| crystal | case | method | result |
|---|---|---|---|
| α-quartz SiO2 | S_{O}–O_{i} center, charge -2 | r²SCAN | Bader charge of O (one atom 3.4 Å from the defect's centre) -1.62 e; Bader charge of O (one atom 3.6 Å from the defect's centre) -1.62 e; Bader charge of Si (one atom 3.7 Å from the defect's centre) 3.05 e; Bader charge of O (one atom 4.0 Å from the defect's centre) -1.61 e; Bader charge of Si (one atom 4.0 Å from the defect's centre) 3.25 e; Bader charge of Si (one atom 4.1 Å from the defect's centre) 3.21 e |
| sapphire (Al2O3) | Li_{Al}, charge -2, atom: O with 3 Al at 1.79 to 1.87 Å and 1 Li at 1.92 Å, 1.9 Å from the defect | r²SCAN | Bader charge of O (ground state) -1.65 e; change in the Bader charge of O (from the perfect crystal) 0.02 e |
| monoclinic HfO2 | Ag_{Hf}, charge -1 | r²SCAN | Bader charge of O (one atom 3.1 Å from the defect's centre) -1.30 e; Bader charge of O (one atom 3.2 Å from the defect's centre) -1.30 e; Bader charge of Hf (one atom 3.3 Å from the defect's centre) 2.64 e; Bader charge of Hf (one atom 3.5 Å from the defect's centre) 2.64 e; Bader charge of Hf (mean over 3 atoms 3.6 Å from the defect's centre) 2.65 e; Bader charge of Hf (one atom 3.9 Å from the defect's centre) 2.63 e |